Computed values

formula & space group & system & theory & remark & result \\
\hline
SnGe3Si6 & Imm2 & -3% biaxial strain in the (100) plane & GFN1-xTB (tight binding) & - & E(ε) − E(0) 18.67 meV per atom; avg. in-plane stress (+ = tension) -4.101 GPa \\
Ra$_{2}$YBiO$_{6}$ & C2/m, monoclinic & - & PBEsol & without LO-TO splitting & highest Γ-point phonon frequency 678 cm⁻¹ \\